At the r²SCAN level, IrPtB in P21/m shows a density of states at the Fermi level with spin-orbit coupling of 0.40 per eV per atom and a cohesion energy calculated with SO coupling of 6.09 eV/atom.
At the r²SCAN level, Pd2SnBi in Pbcm shows a density of states at the Fermi level with spin-orbit coupling of 0.46 per eV per atom.
At the r²SCAN level, Pd8Ge2Te in C2/m shows a density of states at the Fermi level with spin-orbit coupling of 0.33 per eV per atom.
At the r²SCAN level, ZrAu6Al in C2/m shows a density of states at the Fermi level with spin-orbit coupling of 0.24 per eV per atom.
According to r²SCAN, Ti2W4Al3C3 in C2/c has a density of states at the Fermi level with spin-orbit coupling of 0.41 per eV per atom and a cohesion energy calculated with SO coupling of 6.45 eV/atom.
According to r²SCAN, Hf2MoZn in P4/mmm has a density of states at the Fermi level with spin-orbit coupling of 0.81 per eV per atom.
According to r²SCAN, Y2Pt3Al4Ge in P-4m2 has a density of states at the Fermi level with spin-orbit coupling of 0.50 per eV per atom.
According to r²SCAN, MnPt2Zn in Pmmm has a density of states at the Fermi level with spin-orbit coupling of 0.25 per eV per atom and a cohesion energy calculated with SO coupling of 4.42 eV/atom.
According to r²SCAN, Ta3Ir in Pm-3n has a density of states at the Fermi level with spin-orbit coupling of 0.29 per eV per atom and a cohesion energy calculated with SO coupling of 7.80 eV/atom.
According to r²SCAN, TaNb2Au in P4mm has a density of states at the Fermi level with spin-orbit coupling of 0.83 per eV per atom.
At the r²SCAN level, Sr5RhAu2 in C2/c shows a density of states at the Fermi level with spin-orbit coupling of 0.53 per eV per atom.
At the r²SCAN level, Y2IrAu3Ga4 in P-4m2 shows a density of states at the Fermi level with spin-orbit coupling of 0.42 per eV per atom.
At the r2SCAN+rVV10 level, Ca11MgSb9 in Iba2 shows a density of states at the Fermi level with spin-orbit coupling of 0.21 per eV per atom.
At the r²SCAN level, Ba8RhPt2Ag in P2/m shows a density of states at the Fermi level with spin-orbit coupling of 0.35 per eV per atom.
According to r²SCAN, Pt4Cu2In2B in I4/mmm has a density of states at the Fermi level with spin-orbit coupling of 0.28 per eV per atom.
At the r²SCAN level, KPu2S6 in Immm shows a density of states at the Fermi level with spin-orbit coupling of 0.34 per eV per atom.
According to r²SCAN, Ni2Pt6Zn in P42/mnm has a density of states at the Fermi level with spin-orbit coupling of 0.74 per eV per atom and a cohesion energy calculated with SO coupling of 4.81 eV/atom.
According to r²SCAN, Hf5Al3 in P63/mcm has a density of states at the Fermi level with spin-orbit coupling of 0.81 per eV per atom and a cohesion energy calculated with SO coupling of 5.46 eV/atom.
According to r²SCAN, Ti2IrPtCu2Al2 in P-4m2 has a density of states at the Fermi level with spin-orbit coupling of 0.65 per eV per atom and a cohesion energy calculated with SO coupling of 5.22 eV/atom.
At the r²SCAN level, VMoRhPt in Pmmm shows a density of states at the Fermi level with spin-orbit coupling of 0.53 per eV per atom.
At the r²SCAN level, TiFeIr2 in P4/mmm shows a density of states at the Fermi level with spin-orbit coupling of 0.67 per eV per atom and a cohesion energy calculated with SO coupling of 6.14 eV/atom.
According to r²SCAN, Ca2HfZrP4 in P2/m has a density of states at the Fermi level with spin-orbit coupling of 0.11 per eV per atom and a cohesion energy calculated with SO coupling of 5.13 eV/atom.
At the r²SCAN level, Hf3IrAl3Si2 in P-62m shows a density of states at the Fermi level with spin-orbit coupling of 0.51 per eV per atom and a cohesion energy calculated with SO coupling of 5.71 eV/atom.
According to r²SCAN, Hf3FeAl12 in P4/mmm has a density of states at the Fermi level with spin-orbit coupling of 0.32 per eV per atom and a cohesion energy calculated with SO coupling of 4.43 eV/atom.